Simulation summary

GaAu2BaGe in I-4m2
functional: r2SCAN meta-GGA
lattice constant a: 4.624 Å
lattice constant c: 10.84 Å
density: 9.654 g/cm³
mean distance to the nearest neighbour: 2.816 Å
shortest distance from Ge to its first shell of neighbours: 2.630 Å
longest distance from Ge to its first shell of neighbours: 2.630 Å

BaSe3 in P4/mbm
functional: optB86b-vdW
hole mass (harmonic mean over directions): 0.636 m_e
energy relative to the P-421m structure: 44.50 meV/atom

NiCoGeSi3 in R3m, -0.8% uniaxial strain along [0001]
functional: GGA-PBEsol
remark: without LO-TO splitting
highest zone-center phonon: 382 cm-1

Ta2Si in I4/mcm, +2.4% biaxial strain in the (110) plane
functional: GGA-PBEsol
density of states within about 0.2 eV of the Fermi level: 0.566 states/eV per atom
energy relative to the unstrained cell: 22.66 meV/atom
mean in-plane stress, positive in tension: 9.193 GPa